When Al$_2$NaKTe$_4$ (space group I422) is calculated with vdW-DF-cx, the bulk modulus B$_0$ is 25 GPa.
We ran DFT (PBEsol) on GaB12C2 (space group R-3m) (-2.4% uniaxial strain along [0001]) and found that its volume is 7.6 Å³ per atom.
When TiSiC$_2$ (space group R3m) (under uniaxial strain of -1.6% in the [0001] direction) is calculated with r2SCAN+D3(BJ)-ATM (remark: doubtful), the CBM effective mass is 0.70 m0.
We ran revPBE+D3(BJ) on SnZnPAs (space group Pmm2) (under uniaxial strain of -0.5% in the [010] direction) and found that its calculated band gap is 0.22 eV.
We ran PET-MAD-S 1.6 (machine-learned potential) on MoTiN$_2$ (space group P$\bar{6}$m2) and found that its bulk modulus B$_0$ is 290 GPa.
When ordered Al$_{0.5}$In$_{0.5}$N (space group Cm) (under biaxial strain of -0.75% in the (001) plane) is calculated with DFT-LDA, the CBM effective mass is 0.17 m0.
We ran DFT (PBE) on CdCuSb (space group F-43m) (on the lattice of MgCuSb) and found that its D(E) averaged from about 0.2 eV below to about 0.2 eV above E$_F$ is 0.305 states/eV per atom and its mean Fermi speed is 8.662 10⁵ m/s.
When Y2AlN3 (space group Immm) is calculated with DFT (PBEsol), the theoretical density is 5.452 g/cm^3, the avg. NN distance r$_{NN}$ is 2.226 Å, the length of lattice vector a is 3.240 Å, the lattice parameter b is 4.780 Å, the cell length c is 9.708 Å and the mean bond length between the Y site and its 6 nearest neighbours is 2.369 Å.
When GaAlAs2 (space group Cm) (+2% biaxial strain in the (001) plane) is calculated with DFT (r2SCAN), the calculated band gap is 1.08 eV.
We ran DFT (PBE) on Eu2SeTe (space group R-3m) (+0.8% biaxial strain in the (0001) plane) (remark: doubtful) and found that its D(E) averaged from about 0.2 eV below to about 0.2 eV above E$_F$ is 0.622 states/eV per atom and its degree of spin polarisation around E$_F$ is 86.44 %.
When NbHfPb$_2$O$_6$ (space group P4/mmm) is calculated with DFT (PBE), the D(E) averaged from about 0.2 eV below to about 0.2 eV above E$_F$ is 0.339 states/eV per atom.
We ran DFT (r2SCAN) on C$_2$Si$_3$ (space group Imm2) and found that its E$_{form}$ is 0.32 eV atom⁻¹.
We ran revPBE on AlBiLa$_2$O$_6$ (space group P$\bar{6}$m2) (remark: doubtful: it includes the strain energy of another functional's geometry) and found that its E$_{form}$ is -2.53 eV atom⁻¹.
When NbSiC$_2$ (space group P3m1) (under biaxial strain of -1% in the (0001) plane) is calculated with DFT (PBE), the length of lattice vector a is 3.179 Å, the cell length c is 16.68 Å, the theoretical density is 4.948 g/cm^3, the avg. NN distance r$_{NN}$ is 1.962 Å, the minimum first-shell distance around C is 1.901 Å and the distance from C to its farthest first-shell neighbor is 2.159 Å.
When VMoTa$_3$C$_5$ (space group R3m) is calculated with PET-OMAD-S (machine-learned potential), the volume is 10.4 Å³ per atom.
When Ga$_5$InP$_3$As$_3$ (space group Cm) (under biaxial strain of -2.25% in the (001) plane) is calculated with PET-OMat-S (machine-learned potential), the volume is 22.5 Å³ per atom.
We ran SevenNet-l3i5 (machine-learned potential) on Nb$_2$VN$_3$ (space group C2/m) and found that its E$_{form}$ is -0.93 eV atom⁻¹.
We ran rev-vdW-DF2 on SnCdMg$_2$Se$_4$ (space group Pmm2) and found that its volume is 27.6 Å³ per atom.
In the lab, RbI (Fm-3m) shows a static permittivity of 5 (at 2 MHz). When B2 RbI is calculated with DFT (PBE), the static dielectric constant κ is 9.6.
We ran DFT (PBE) on AlGa$_2$P$_3$ (space group P3m1) (+3.6% [11$\bar{2}$0]/[1$\bar{1}$00] shear strain) and found that its CBM effective mass is 0.39 m0.
We ran DFT (PBE) on Ga$_4$As$_3$Bi (space group Pmm2) (remark: doubtful) and found that its D(E) averaged from about 0.2 eV below to about 0.2 eV above E$_F$ is 0.018 states/eV per atom.
When VNbN$_2$ (space group P3m1) is calculated with DFT (PBEsol) (remark: doubtful: the average over energy may be far from the value at the Fermi level itself, and can even change the other way), the D(E) averaged from about 0.2 eV below to about 0.2 eV above E$_F$ is 0.566 states/eV per atom.
When GeSiN$_2$O (space group Cc) is calculated with GLLB-SC, the CBM effective mass is 0.44 m0.
When SbAsF$_6$ (space group Pm) is calculated with HSE06+D3(BJ), the calculated band gap is 5.99 eV.
We ran DFT-LDA on TiNbSi$_4$ (space group C2/m) ((001) plane strained biaxially by +1.5%, remaining dimensions unchanged) and found that its D(E) averaged from about 0.4 eV below to about 0.4 eV above E$_F$ is 0.412 states/eV per atom, its energy difference ΔE with respect to the unstrained lattice is 6.266 meV per atom and its mean in-plane stress σ$_∥$ (positive = tensile) is 4.793 GPa.
We ran WC on TiTaSiGe (space group Pmmm) and found that its D(E) averaged from about 0.2 eV below to about 0.2 eV above E$_F$ is 0.530 states/eV per atom.
When LaAs (space group P6$_3$/mmc) (initially NiAs-type) is calculated with DFT (PBE), the theoretical density is 5.790 g/cm^3, the avg. NN distance r$_{NN}$ is 3.134 Å, the length of lattice vector a is 4.317 Å, the cell length c is 7.597 Å and the minimum pair distance r$_{min}$ around La sites is 3.134 Å.
We ran MS2 on a sheet of NaGaSSe (on the lattice of InGaSSe) and found that its D(E) averaged from about 0.2 eV below to about 0.2 eV above E$_F$ is 1.413 states/eV per atom.
We ran PET-MAD-S 1.6 (machine-learned potential) on Al$_2$GaBAs$_4$ (space group Cm) (at p = 3 GPa) and found that its volume is 19.9 Å³ per atom.
When ordered Cd$_{0.5}$Hg$_{0.5}$Te (space group Cm) (Cm site ordering, fraction of unlike pairs = 56%) is calculated with MACE-MPA-0 (machine-learned potential), the volume is 36.9 Å³ per atom.
We ran DFT (PBEsol) on SnZrPb$_2$O$_6$ (space group Amm2) (under biaxial strain of -2.25% in the (100) plane) (remark: doubtful) and found that its energy difference ΔE with respect to the unstrained lattice is 14.50 meV per atom.
When ordered Mg$_{0.25}$Zn$_{0.75}$Se (space group Pmm2) is calculated with HSE06@PBE, the calculated minimum vertical band gap is 2.395 eV.